Task: estimate the DD-PBE0 on HSE06 geometries result for Mg$_\text{Ga}$-Fe$_\text{Ga}$ in hexagonal GaN (charge 0, spin 2, about Cs symmetry, nucleus: Ga with 4 N at 1.91 to 1.98 Å, 3.21 Å from the atom with the most spin, mean of 2 alike) (remark: the isotropic part lacks core polarization).
Answer: isotropic ⁶⁹Ga hyperfine coupling a 10.5 MHz and axial ⁶⁹Ga hyperfine coupling b (A∥ = a + 2b) 1.12 MHz

Task: estimate the DFT-HSE06 result for Se$_\text{O}$ in beta-Ga$_{2}$O$_{3}$ (C2/m) (charge +1, spin 1/2, on the O site with 3 Ga at a mean 1.91 Å, about C1 symmetry, nucleus: Ga with 5 O at 1.92 to 2.14 Å and 1 Se at 2.40 Å, 2.4 Å from the atom with the most spin) (remark: this charge is never the stable one; the isotropic part lacks core polarization).
Answer: isotropic ⁶⁹Ga hyperfine coupling a -40.1 MHz and axial ⁶⁹Ga hyperfine coupling b (A∥ = a + 2b) 0.55 MHz